Calculated properties

Task: estimate the PBE result for γ-lithium arsenate (remark: doubtful).
Answer: hole mass (harmonic mean over directions) 3.863 m_e

Task: estimate the PBE result for ordered Ge₀.₅Sn₀.₅O₂ (space group Cmmm, No. 65).
Answer: hole mass (harmonic mean over directions) 1.506 m_e

Q: What does PBEsol give for the gallium indium oxide GaInO₃ (space group C2/m, No. 12) (remark: doubtful)?
A: The hole mass (harmonic mean over directions) is 0.629 m_e.

Experiment gives unstrained MnO (AF rB1 (rhombohedrally distorted B1), R-3m) an ordered moment of 4.45 μB (for Mn).
Q: What does PBEsol give for manganese(II) oxide (space group R3̄m, No. 166) (uniaxially strained by +2% along [112̄0], zero transverse strain)?
A: The hole mass (harmonic mean over directions) is 0.711 m_e, the largest spin moment on one atom is 4.277 μB, the energy relative to the unstrained cell is 2.976 meV/atom and the uniaxial stress, positive in tension is 4.949 GPa.

Task: estimate the LDA result for Al₃As₂Sb (space group P3m1, No. 156) (under biaxial strain of -0.5% in the (0001) plane).
Answer: hole mass (harmonic mean over directions) 0.279 m_e, energy relative to the unstrained cell 0.625 meV/atom and mean in-plane stress, positive in tension -0.761 GPa

Task: estimate the PBEsol result for ordered Ba₀.₅Sr₀.₅TiO₃ (space group Pm, No. 6) (under biaxial strain of -1.6% in the (100) plane) (remark: doubtful).
Answer: hole mass (harmonic mean over directions) 1.148 m_e

Task: estimate the r²SCAN result for ordered GeHf₀.₅Ti₀.₅O₃ (space group P4/mmm, No. 123) (constrained to the Sn₂HfTiO₆ lattice) (remark: doubtful).
Answer: hole mass (harmonic mean over directions) 1.611 m_e

Task: estimate the optB86b-vdW result for Ba₂SI₂ (space group Ibam, No. 72) (remark: doubtful).
Answer: hole mass (harmonic mean over directions) 2.671 m_e

Q: What does PBE give for ordered Sn₀.₃₇₅Si₀.₆₂₅ (space group C2/c, No. 15) (uniaxial strain ∥ [100]: -2.4%)?
A: The hole mass (harmonic mean over directions) is 0.134 m_e, the energy relative to the unstrained cell is 5.184 meV/atom and the uniaxial stress, positive in tension is -2.709 GPa.

Task: estimate the r²SCAN result for silver plumbite (space group C2/c, No. 15) (remark: doubtful).
Answer: hole mass (harmonic mean over directions) 1.030 m_e

Q: What does PBEsol give for ordered Hf₀.₅Zr₀.₅O₂ (space group Pc, No. 7) (under biaxial strain of +2% in the (100) plane)?
A: The hole mass (harmonic mean over directions) is 2.748 m_e, the energy relative to the unstrained cell is 10.65 meV/atom and the mean in-plane stress, positive in tension is 7.267 GPa.

Task: estimate the LAK result for Ge₂SiN₄ (space group Pm, No. 6).
Answer: hole mass (harmonic mean over directions) 1.553 m_e

Q: What does GLLB-SC give for an atomically thin sheet of lead mercury selenide PbHgSe₂?
A: The hole mass (harmonic mean over directions) is 0.122 m_e.

Q: What does r²SCAN give for LaPbAlTiO6 (space group P42/mmc) (-2% biaxial strain in the (001) plane)?
A: The hole mass (harmonic mean over directions) is 0.759 m_e, the energy relative to the unstrained cell is 11.26 meV/atom and the mean in-plane stress, positive in tension is -7.821 GPa.

Task: estimate the PBEsol result for La2ScAlO6 (space group P-6m2).
Answer: hole mass (harmonic mean over directions) 2.284 m_e

Q: What does PBEsol give for the yttrium scandium aluminum nitride YScAlN₃ (space group C2/m, No. 12) (at p = 1.5 GPa) (remark: doubtful: the gap is so narrow that the bands may be inverted)?
A: The hole mass (harmonic mean over directions) is 0.395 m_e.